Simulation summary

Crystal; Case; Theory; Remark; Energy change on moving the solute from a substitutional site in bulk HfO₂ to the segregation site [eV]
Si substitution for Hf at the (-111) twin boundary in m-HfO₂; substituting for Hf 0.6 Å from the boundary plane, charge 0, one solute atom per 1.32 nm²; r2SCAN meta-GGA; not checked against measurements; -0.47